r²SCAN gives Hf8BN7 in Fm-3m a cell volume per atom of 11.9 A^3/atom.

r2SCAN+rVV10 gives As1 In1 Se1 in C2/m, No. 12 a cell volume per atom of 25.9 A^3/atom.

r²SCAN gives Al1 Co8 Zr3 in R3m, No. 160 a cell volume per atom of 13.5 A^3/atom.

r²SCAN gives Al15 Co1 O32 Sn8 in P1, No. 1 a cell volume per atom of 14.1 A^3/atom.